Computed values

Calculations on Cu2In2O5 (P21212) with r²SCAN+U yield a largest atomic moment of 0.67 μB, a magnetisation of 0.00 T and a lead of parallel spins over the best other order of -1 meV per magnetic atom.
With r²SCAN+rVV10, we obtain for Cr2RuS5 (Cc, No. 9) (remark: the magnetic order is undecided) a largest atomic moment of 3.09 μB, a magnetisation of 0.54 T, a size of the spin polarisation at Fermi level of 100 % and a lead of parallel spins over the best other order of 1 meV per magnetic atom.
With DFT (r2SCAN), we obtain for Y7Ge (P21/c, No. 14) (remark: the magnetic order is undecided) a largest atomic moment of 0.42 μB, a magnetisation of 0.18 T, a size of the spin polarisation at Fermi level of 1 % and a lead of parallel spins over the best other order of 1 meV per magnetic atom.
Calculations on TiSnO2 (P2/m, No. 10) with r²SCAN+U+rVV10 yield a largest atomic moment of 0.22 μB, a magnetisation of 0.01 T, a size of the spin polarisation at Fermi level of 23 % and a lead of parallel spins over the best other order of 29 meV per magnetic atom.